DFT results

When a Ga-on-W substitution in monoclinic ZnWO4 (1 out of 4) is calculated with HSE06 (remark: doubtful: it includes the strain energy of another functional's geometry), the ΔE_sub is 8.27 eV.
When a Sb-on-Bi substitution in BaBi3 [Pm-3m, no. 221] (1 out of 24) is calculated with r²SCAN+SOC, the ΔE_sub is 0.11 eV.
We ran PET-OMAD-S (machine-learned potential) on Pt substituting for Ag (4-fold site) in LaAg2Al2 [Cmme] (1 in 12) and found that its ΔE_sub is -1.60 eV.
We ran PBEsol on Te substituting for Cd in wurtzite CdS [P63mc] (1 in 24) and found that its ΔE_sub is 2.98 eV.
We ran r²SCAN+rVV10 on a Bi-on-Te substitution (site 5 of 6) in HfMo3Se2Te6 [P3m1, no. 156] (1 out of 24) and found that its ΔE_sub is 1.57 eV.
When a Ti-on-Sc substitution (site 1 of 2) in Sc2Se3 [C2/c, no. 15] (1 out of 12) is calculated with r2SCAN, the ΔE_sub is 1.88 eV.
We ran r2SCAN on a Ga-on-Hg substitution in Ag2HgSiS4 [Pmn2_1, no. 31] (1 out of 4) and found that its ΔE_sub is -0.24 eV.
When a Ta-on-Ti substitution in TiNb6Ga [Amm2, no. 38] (1 out of 4) is calculated with PBEsol, the ΔE_sub is 0.21 eV.